According to r2SCAN+rVV10, the (001) surface plane of Nb4CrN5 (I4/m) (4.3 Å film) has a specific surface energy of 1.56 J m-2.

According to LAK, the (100) surface of Sr2AlGeAs (P21/m) (14.6 Å film) (remark: doubtful: it includes the strain energy of another functional's geometry) has a specific surface energy of 0.35 J m-2.

At the rVV10 level, the (111) surface of Pd2P (Fm-3m) (19.6 Å film) (remark: doubtful: it includes the strain energy of another functional's geometry) shows a specific surface energy of 0.98 J m-2.

According to r2SCAN+D3(BJ)+SOC, the (010) surface plane of Cu2HgSiSSe3 (Cm) (4.0 Å film) (remark: doubtful: it includes the strain energy of another functional's geometry) has a specific surface energy of 0.53 J m-2.

At the HSE06 level, the (110) surface plane of InBN2 (I-42d) (6.3 Å film) shows a specific surface energy of 1.20 J m-2.

At the r2SCAN level, the (110) surface of FePt4 (I4/m) (13.0 Å film) shows a specific surface energy of 2.21 J m-2.

At the SevenNet-l3i5 (machine-learned potential) level, the (11-20) surface plane of ordered Zr0.5Ti0.5As (P-3m1) (5.5 Å film) shows a specific surface energy of 1.26 J m-2.

At the HSE06 level, the (10-10) surface plane of Pb2CdSe2Te (P-3m1) (11.1 Å film) shows a specific surface energy of 0.31 J m-2.

At the MEAM (force field) level, the (001) surface plane of Pt2Ni (I4/mmm) (16.5 Å film) shows a specific surface energy of 2.02 J m-2.

According to HISS, the (100) surface plane of LaPtAlSi2 (I4mm) (13.0 Å film) (remark: doubtful: it includes the strain energy of another functional's geometry) has a specific surface energy of 1.10 J m-2.

According to PBEsol, the (11-20) surface plane of Ti3TaAl2C2 (P3m1) (7.6 Å film) has a specific surface energy of 2.84 J m-2.

According to r2SCAN, the (11-20) surface of GaAl4AsSb4 (R3m) (4.3 Å film) has a specific surface energy of 0.51 J m-2.

At the BEEF-vdW level, the (100) surface plane of CaCu9Cd2 (P4/mbm) (12.4 Å film) (remark: doubtful: it includes the strain energy of another functional's geometry) shows a specific surface energy of 1.13 J m-2.

According to r2SCAN, the (110) surface of AgHS (Ama2) (6.5 Å film) has a specific surface energy of 0.14 J m-2.

According to PBEsol+SOC, the (001) surface plane of FePt2 (I4/mmm) (11.3 Å film) has a specific surface energy of 1.88 J m-2.

According to PET-OMAD-S (machine-learned potential), the (010) surface plane of ordered Mg0.5Zn0.5Te (Pna2_1) (8.9 Å film) has a specific surface energy of 0.28 J m-2.